Computed values

Task: estimate the LDA result for transjordanite (Ni₂P) (remark: doubtful: it includes the strain energy of another functional's geometry).
Answer: formation energy per atom -0.54 eV/atom
When it is measured, the formation enthalpy is -44 kcal/mol (298 K).

Q: What does PBE give for the (110) L21 Co₂FeAl surface (film thickness 4.0 Å)?
A: The electron work function is 4.27 eV.

Task: estimate the PET-OMat-S (machine-learned potential) result for a sheet of Hg2PI (R3m) (1 layer) (remark: doubtful: it includes the strain energy of another functional's geometry).
Answer: formation energy per atom -0.06 eV/atom

Q: What does PBE give for In substituting for Zn (In_Zn) in Mg₄ZnO₅ (R3̄m, no. 166) (1 in every 4 substituted) (remark: doubtful)?
A: The total magnetization of the cell is 0.121 μB and the max. atomic spin moment m_s is 0.012 μB.

Q: What does PBEsol give for Sc4YN5 (C2/m)?
A: The atomic volume is 11.8 A^3/atom.

Q: What does MS2 give for the (010) Ga₃AlP₂As₂ surface (Cm, no. 8) (film thickness 4.0 Å)?
A: The electron affinity is 3.68 eV.

Q: What does LDA give for α-Al₂O₃ (R3̄c, no. 167)?
A: The formation energy per atom is -3.39 eV/atom.
When it is measured, the formation enthalpy is -1669.8 kJ/mol (α, 298 K).

Q: What does PBEsol give for the (010) Ta₂VC₃ surface (Immm, no. 71) (film thickness 4.4 Å)?
A: The mean distance to the closest neighbouring atom is 2.094 Å, the extent of the slab's atomic coordinates along the surface normal is 2.389 Å and the min. internuclear distance is 2.071 Å.

Q: What does LDA give for Fe₂Co₄Ni (C2/m, no. 12)?
A: The density of states N(E) averaged over approximately E_F ± 0.2 eV is 0.966 states/eV per atom, the near-E_F spin polarization is -68.23 % and the max. atomic spin moment m_s is 2.628 μB.

Task: estimate the PBE result for a neutral Nb vacancy in WC-type NbN (P-6m2) (under -0.8% of biaxial strain in the (0001) plane, 36-atom cell, N-rich).
Answer: defect formation energy 1.11 eV

Task: estimate the PBE+rVV10L result for the (110) WMo surface (Cmme, no. 67) (film thickness 5.1 Å).
Answer: density of states N(E) averaged over approximately E_F ± 0.2 eV 1.030 states/eV per atom

Task: estimate the r2SCAN result for Ru substituting for Co (Ru_Co) (site 2 of 3) in Co₃Cu₂ (P3̄m1, no. 164) (Ru doping level: 16.7%).
Answer: density of states N(E) averaged over approximately E_F ± 0.4 eV 0.693 states/eV per atom, near-E_F spin polarization -35.55 %, total magnetization of the cell 8.502 μB and max. atomic spin moment m_s 1.837 μB

Task: estimate the PET-MAD-S 1.6+D3(BJ) (machine-learned potential) result for a sheet of PtS2 (P-3m1) (2 layers).
Answer: energy of cleavage 0.50 J m-2

Q: What does HSE06+D3(BJ) give for the (100) surface of InGaSb2 (Pmn21) (8.9 Å film)?
A: The VBM depth below vacuum is 5.14 eV.

Q: What does LDA give for the (100) ThOSe surface (P4/nmm, no. 129) (film thickness 6.0 Å)?
A: The VBM depth below vacuum is 4.97 eV.

Task: estimate the LDA result for the (001) rutile IrO₂ surface (film thickness 4.7 Å).
Answer: E_surf 3.50 J m-2

Task: estimate the PBEsol result for neutral Au on the Pt site (Au_Pt) in PtAuIn₄ (R3̄m, no. 166) (periodic cell with 24 atoms).
Answer: mean radial displacement of the defect's first coordination shell (positive outward) 0.051 Å and largest displacement of a host atom 0.052 Å

Q: What does LDA give for a neutral O interstitial defect (Oᵢ) in cubic Ti₂C (24-atom cell, C-rich growth conditions) (remark: doubtful: it includes the strain energy of another functional's geometry)?
A: The defect formation energy is -6.66 eV.

Q: What does PBE give for the (010) Cd₃SSeTe surface (Imm2, no. 44) (film thickness 6.6 Å)?
A: The mean distance to the closest neighbouring atom is 2.621 Å, the extent of the slab's atomic coordinates along the surface normal is 5.066 Å and the min. internuclear distance is 2.528 Å.

Task: estimate the PBEsol result for β-NaFeO2-type MgSiN₂.
Answer: calculated E_g 3.89 eV
In experiments on MgSiN2 (Pna21), the band gap is 5.6 eV (X-ray emission and absorption).

Task: estimate the PBE result for the (11-20) surface of CdHgSe2 (P3m1) (6.6 Å film).
Answer: mean distance to the closest neighbouring atom 2.635 Å, extent of the slab's atomic coordinates along the surface normal 4.741 Å and min. internuclear distance 2.596 Å

Q: What does PBE give for VWN₂ (Imm2, no. 44)?
A: The lowest zone-centre optic mode frequency (negative when imaginary) is 235.0 cm^-1.

Q: What does HSE06@PBE give for HgZn3S4 (Cm)?
A: The calculated E_g is 2.11 eV.

Task: estimate the PBE result for Ga₆As₅N (P31m, no. 157).
Answer: calculated E_g 0.00 eV